DFT results

CCHCHCHCC on N-precovered Ir(111) (3.9 N/nm²), 1.03 nm² cell by RPBE//rev-vdW-DF2 (remark: the same calculation in rev-vdW-DF2 missed its lab check on clean surfaces) -> formation energy with CH4(g) and H2(g) as reference states 8.96 eV, change in adsorption energy relative to the clean surface (positive = weaker binding) 0.95 eV